crystal; symmetry; system; theory; remark; result
TiAl3; I4/mmm; interstitial hydrogen (H_i), other low-energy H position, 3 Al + 2 Ti coordination, distance to nearest ideal Al site 1.72 Å; r2SCAN+rVV10 on rescaled r2SCAN geometries; not checked against measurements; "relative energy (above r2SCAN's most stable site, which has H next to 1 Ti and 4 Al; without zero-point energy) 0.21 eV"
NiAl; Pm-3m; interstitial nitrogen (N_i), other low-energy N position, 2 Al + 4 Ni coordination, distance to nearest ideal Al site 1.43 Å; PBEsol on rescaled r2SCAN geometries; not checked against measurements; "relative energy (above r2SCAN's most stable site, which has N next to 2 Ni and 4 Al; without zero-point energy) 0.14 eV"
Mo3Al; Pm-3n; interstitial F, another low site, F next to 1 Al and 3 Mo, 1.47 Å from the nearest ideal Al site; RPBE on rescaled r2SCAN geometries; not checked against measurements; "relative energy (above r2SCAN's most stable site, which has F next to 1 Al and 3 Mo; without zero-point energy) 0.05 eV"
AuAl2; Fm-3m; interstitial nitrogen (N_i), other low-energy N position, 3 Al + 1 Au coordination, distance to nearest ideal Al site 1.51 Å; r²SCAN; not checked against measurements; "relative energy (above r2SCAN's most stable site, which has N next to 4 Al and 1 Au; without zero-point energy) 0.07 eV"